First-principles data

## CaAg2La (Immm)
AM05 results
density of states within about 0.4 eV of the Fermi level: 0.693 states/eV per atom